* monoclinic InGa4P3As2 (Cm, #8), (010) surface plane, 7.9 Å film: DFT (LDA) electron affinity 4.3 eV
* orthorhombic Ge5Si (Imm2, #44), (010) surface plane, 18.1 Å film, hydrogen-capped: DFT-r2SCAN electron affinity 3.5 eV
* GeSb2SeTe3, sheet: DFT-PBEsol (remark: doubtful) electron affinity 4.1 eV
* hexagonal WSeTe (P6_3mc, #186), isolated sheet, 2 layers: r²SCAN+rVV10 (remark: doubtful) electron affinity 3.2 eV
* trigonal Sc2AlN3 (P-3m1, #164), (10-10) surface plane, 10.7 Å film: DFT-PBEsol electron affinity 3.0 eV
* cotunnite-type calcium dihydride (Pnma, #62), (010) surface plane, 3.5 Å film: DFT-r2SCAN electron affinity 1.7 eV
* monoclinic TaVO5 (P2_1/m, #11), (010) surface plane, 3.7 Å film: DFT-r2SCAN electron affinity 5.0 eV
* orthorhombic zirconium(IV) oxide (ZrO2) (Pca2_1, #29), (100) surface plane, 8.0 Å film: DFT-PBEsol electron affinity 3.5 eV; vs observed: ZrO2 (phase not stated): electron affinity = 2.5 eV
* orthorhombic SnSiO4 (C222_1, #20), (110) surface plane, 5.3 Å film: DFT-PBE electron affinity 5.6 eV
* trigonal MgHgO2 (P3m1, #156), (11-20) surface plane, 10.1 Å film: DFT-PBE electron affinity 5.3 eV
* orthorhombic GeSi2 (Imm2, #44), (010) surface plane, 11.8 Å film, hydrogen-capped: PBE+rVV10L electron affinity 3.7 eV
* cubic hafnium(IV) silicate (HfSiO4) (F-43m, #216), (110) surface plane, 5.8 Å film: DFT-PBEsol electron affinity 4.4 eV